Calculated properties

| crystal | symmetry | case | method | remark | result |
|---|---|---|---|---|---|
| Rb2KScH6 | Fm-3m | - | PBE | - | lowest optical-branch frequency at the BZ center (negative for an imaginary mode) -103.1 cm-1; direction-averaged optical dielectric constant 3.013; mean long-wavelength refractive index 1.736; signed birefringence (n_ε − n_ω) 0.000 |
| Ge2As2Te5 | P-3m1 | neutral Ge vacancy, 36-atom cell, from the pure elements | rev-vdW-DF2 | doubtful | defect formation enthalpy ΔH_f 0.42 eV |
| Cs2ClBr | R-3m | S substituting for Br, 1 in 7 | PBE | doubtful | largest local magnetic moment (spin contribution) 0.847 μ_B |
| ScSbSe2Te | R3m | - | MACE-MPA-0+D3(BJ) (machine-learned potential) | - | elastic stiffness coefficient c44 30.37 GPa; Poisson's ratio from the Hill-averaged bulk and shear moduli 0.259 |